Simulation summary

With PBEsol, we obtain for the (100) face of tetragonal ordered MgSn$_{0.5}$Si$_{0.5}$As$_2$ (space group I$\bar{4}$) (15.0 Å film) an E$_{surf}$ of 0.8 J m⁻².

With r2SCAN, we obtain for the (001) face of tetragonal NbGa (space group I4$_1$/amd) (14.8 Å film) an E$_{surf}$ of 2.3 J m⁻².